Formula, Space group, Case, Theory, DOS within ~0.2 eV of E_F [states/eV per atom]
NbWS3Te, P3m1, +3% biaxial strain in the (0001) plane, PBE, 0.734
TaSbSe5, I4mm, -, PBE, 0.436